{"formula": "short-circuited Mo(110)/Pca2_1-Hf0.5Zr0.5O2(001)/Mo(110) heterostructure", "case": "8-cation-layer ordered-alloy film, bcc-Mo electrodes strained to the film lattice, monodomain, sharp interfaces, P relative to cubic fluorite, topmost cation layer fully substituted with Al, 1/2 O vacancies at the top interface per cation in that layer, P pointing toward the top electrode", "xc": "LDA on r2SCAN+rVV10 geometries", "remark": "the same calculation in HSE06 missed its lab check", "electron barrier (interface that the polarization points away from) [eV]": 1.26, "electron barrier (interface that the polarization points toward) [eV]": 0.72, "hole barrier (interface that the polarization points away from) [eV]": 2.71, "hole barrier (interface that the polarization points toward) [eV]": 3.25}
{"formula": "P4mm BaTiO3(001) ferroelectric capacitor with RuO2-terminated SrRuO3(001) top and bottom electrodes in short circuit", "case": "17 cation planes thick, ending in BaO, cubic perovskite SrRuO3 strained to fit the film, abrupt single-domain model, with Ca in place of all the outermost cations at its top interface, polarized toward the top interface", "xc": "PBEsol with a finer k-mesh on r2SCAN+rVV10 geometries", "remark": "the same calculation in HSE06 missed its lab check; sensitive to spin; a band edge may be pinned at the Fermi level", "electron barrier (interface that the polarization points away from) [eV]": 0.81, "electron barrier (interface that the polarization points toward) [eV]": 0.15, "hole barrier (interface that the polarization points away from) [eV]": 0.99, "hole barrier (interface that the polarization points toward) [eV]": 1.65}
{"formula": "short-circuited Au(111)/Pca2_1-HfO2(001)/Au(111) heterostructure", "case": "8-cation-layer monodomain film, abrupt interfaces, face-centered cubic gold strained to match, cubic fluorite as the polarization reference", "xc": "HSE06 band edges on the r2SCAN+rVV10 line-up", "remark": "this method missed its lab check; an electrode reconstructed", "electron barrier (interface that the polarization points away from) [eV]": 3.56, "electron barrier (interface that the polarization points toward) [eV]": 3.59, "hole barrier (interface that the polarization points away from) [eV]": 2.63, "hole barrier (interface that the polarization points toward) [eV]": 2.60}
{"formula": "Pd(111)/w-GaN(0001)/Pd(111) capacitor in short circuit", "case": "tFE = 8 cation layers, Pd (FCC) strained to match the FE, single domain, abrupt metal/FE interfaces", "xc": "self-consistent HSE06 on r2SCAN+rVV10 geometries", "remark": "the same calculation in HSE06 missed its lab check; in GaN, electron barriers came out too high and hole barriers too low; a hybrid is unreliable in the metal", "electron barrier (interface that the polarization points away from) [eV]": 2.08, "electron barrier (interface that the polarization points toward) [eV]": 1.86, "hole barrier (interface that the polarization points away from) [eV]": 1.18, "hole barrier (interface that the polarization points toward) [eV]": 1.40}
{"formula": "short-circuited Ru(0001)/Pca2_1-Hf0.5Zr0.5O2(111)/Ru(0001) heterostructure", "case": "single-domain ordered-alloy slab with 6 cation planes, hexagonal close-packed ruthenium strained to match it, abrupt contacts, P = 0 for cubic fluorite, fluorine excess of 1/2 per outermost cation at the top contact, P directed away from it", "xc": "PBEsol with a finer k-mesh on r2SCAN+rVV10 geometries", "remark": "the same calculation in HSE06 missed its lab check", "electron barrier (interface that the polarization points away from) [eV]": 1.53, "electron barrier (interface that the polarization points toward) [eV]": 1.77, "hole barrier (interface that the polarization points away from) [eV]": 2.50, "hole barrier (interface that the polarization points toward) [eV]": 2.27}
{"formula": "shorted capacitor of polar (Pca21) Hf0.5Zr0.5O2 (001) on W(110) and under Mo(110)", "case": "8 cation planes thick, ordered alloy, bcc W and bcc Mo strained to fit the film, abrupt single-domain model, polarization counted from cubic fluorite, polarized toward the top interface", "xc": "PBEsol on r2SCAN+rVV10 geometries", "remark": "the same calculation in HSE06 missed its lab check", "electron barrier (interface that the polarization points away from) [eV]": 1.30, "electron barrier (interface that the polarization points toward) [eV]": 1.19, "hole barrier (interface that the polarization points away from) [eV]": 2.74, "hole barrier (interface that the polarization points toward) [eV]": 2.85}
{"formula": "short-circuited Zr(0001)/wurtzite GaN(0001)/Zr(0001) capacitor", "case": "8 cation planes thick, hcp Zr strained to fit the film, single domain", "xc": "r2SCAN+rVV10", "remark": "the same calculation in HSE06 missed its lab check; an electrode reconstructed; an interface reacted; in GaN, electron barriers came out too high and hole barriers too low", "electron barrier (interface that the polarization points away from) [eV]": 0.52, "electron barrier (interface that the polarization points toward) [eV]": 1.84, "hole barrier (interface that the polarization points away from) [eV]": 1.76, "hole barrier (interface that the polarization points toward) [eV]": 0.45}
{"formula": "shorted FeCAP made of (001)-oriented Pca21 Hf0.5Zr0.5O2 and (111)-oriented, titanium-terminated TiN electrodes", "case": "8 cation planes thick, ordered alloy, rock-salt TiN strained to fit the film, abrupt single-domain model, polarization counted from cubic fluorite, with 1 O removed for each outermost cation at its top interface, polarized away from the top interface", "xc": "RPBE on r2SCAN+rVV10 geometries", "remark": "the same calculation in HSE06 missed its lab check; the film became distorted at an interface", "electron barrier (interface that the polarization points away from) [eV]": 0.95, "electron barrier (interface that the polarization points toward) [eV]": 0.45, "hole barrier (interface that the polarization points away from) [eV]": 3.17, "hole barrier (interface that the polarization points toward) [eV]": 3.67}
{"formula": "a shorted capacitor of polar (Pca21) Hf0.5Zr0.5O2 (001) between W(110) electrodes", "case": "8 cation planes thick, ordered alloy, bcc W strained to fit the film, abrupt single-domain model, polarization counted from cubic fluorite, with 1/2 H added for each outermost cation at its top interface, polarized toward the top interface", "xc": "TASK on r2SCAN+rVV10 geometries", "remark": "the same calculation in HSE06 missed its lab check", "electron barrier (interface that the polarization points away from) [eV]": 1.93, "electron barrier (interface that the polarization points toward) [eV]": 2.11, "hole barrier (interface that the polarization points away from) [eV]": 3.42, "hole barrier (interface that the polarization points toward) [eV]": 3.24}
{"formula": "shorted thin-film capacitor of wurtzite-structured Al0.67Sc0.33N(0001) with Ti-terminated TiN(111) as top and bottom electrodes", "case": "8 cation planes thick, ordered alloy with zigzag chains of the rarer cation, at -1% biaxial strain, rock-salt TiN strained to fit the film, abrupt single-domain model", "xc": "RPBE on r2SCAN+rVV10 geometries", "remark": "the same calculation in HSE06 missed its lab check; the electrode is strained by up to 6.5%", "electron barrier (interface that the polarization points away from) [eV]": 0.73, "electron barrier (interface that the polarization points toward) [eV]": 1.77, "hole barrier (interface that the polarization points away from) [eV]": 2.45, "hole barrier (interface that the polarization points toward) [eV]": 1.40}
{"formula": "a shorted capacitor of polar (Pca21) Hf0.5Zr0.5O2 (001) between O-ended IrO2(100) electrodes", "case": "8 cation planes thick, ordered alloy, rutile IrO2 strained to fit the film, abrupt single-domain model, polarization counted from cubic fluorite", "xc": "RPBE on r2SCAN+rVV10 geometries", "remark": "the same calculation in HSE06 missed its lab check; the film became distorted at an interface", "electron barrier (interface that the polarization points away from) [eV]": 3.16, "electron barrier (interface that the polarization points toward) [eV]": 1.54, "hole barrier (interface that the polarization points away from) [eV]": 0.98, "hole barrier (interface that the polarization points toward) [eV]": 2.60}